Calculated properties

Mn2Li2NiO6 [R3] | DFT (PBEsol) | ΔEf -1.7 eV per atom
NiPtFe2Si4 [Amm2] | PET-OMat-S (machine-learned potential) (remark: without LO-TO splitting) | highest-frequency Γ mode without LO–TO splitting 426 cm⁻¹
D022 Ni3Nb | DFT (PBEsol) | DOS within ~0.2 eV of EF 0.415 states/eV per atom | avg. Fermi velocity vF 4.047 10⁵ m/s
B3N [Cmmm] | hybrid DFT (HSE06) | DOS within ~0.2 eV of EF 0.095 states/eV per atom
CsPH [P1] | hybrid DFT (HSE06) | Debye temperature derived from elastic moduli 115.9 K
Hf4SnBN4 [I4/m] | revTPSS | ΔEf -1.2 eV per atom
Ru6Ge2Si [P-62m] | DFT (PBEsol) | ΔEf -0.1 eV per atom
Ce2Se2BrCl [P-4m2], -2% uniaxial strain along [001] | PBEsol+SOC | magnetization M 0.3 μ_B/atom
Sr2OsBiO6 [R-3], on the lattice of Ba2OsBiO6 | DFT-LDA | magnetization M 0.3 μ_B/atom
TlAgNa2F6 [R3], -3% biaxial strain in the (11-20) plane | DFT-LDA | theoretical bandgap energy 0.9 eV
Al3S4 [C2/m] | hybrid DFT (HSE06) (remark: doubtful: it includes the strain energy of another functional's geometry) | ΔEf -1.0 eV per atom
ZnNi6Mn [P-6m2], -3.6% uniaxial strain along [1-100] | MACE-MPA-0 (machine-learned potential) | volume per atom 11 Å³ per atom
Pb5Se2I6 [C2/m], on the lattice of Pb5S2I6 | DFT-LDA | CBM effective mass 0.42 m_0
Al5AgNi2 [P2] | EAM (force field) (remark: without LO-TO splitting) | highest-frequency Γ mode without LO–TO splitting 315 cm⁻¹
RhScBaO6 [P-31c], -2% biaxial strain in the (0001) plane | PBEsol+DMFT | largest persistent d-electron local moment in the paramagnet 0.582 μ_B | largest instantaneous d-electron local moment 1.653 μ_B
Al8Ag2Ni2W3Ru [Fmmm] | MACE-MPA-0 (machine-learned potential) | compression modulus 165 GPa